Within rev-vdW-DF2, solid Ba(C5Me5)2(C4H13N3) (C4H13N3 has SMILES NCCNCCN) (molecular crystal, C2/c, Z = 4 (primitive cell), ordered model of the disordered structure) is found to have a ⟨Ba–C⟩ of 3.050 angstrom, a ⟨Ba–N⟩ of 2.937 angstrom, a shortest intermolecular carbon–hydrogen contact distance of 2.39 angstrom, a closest intermolecular H···H contact of 2.09 angstrom and a closest intermolecular C···C contact of 3.39 angstrom.

Within rev-vdW-DF2, solid Ba(C13H22N)2 (C13H22N has SMILES Cc1c(C)c(CCN(C)C)[c-](C)c1C) (molecular crystal, space group R-3c, Z = 6 in the primitive cell) is found to have a ⟨Ba–C⟩ of 2.982 angstrom, a ⟨Ba–N⟩ of 2.893 angstrom, a shortest intermolecular carbon–hydrogen contact distance of 2.71 angstrom, a closest intermolecular H···H contact of 2.29 angstrom and a closest intermolecular C···C contact of 3.43 angstrom.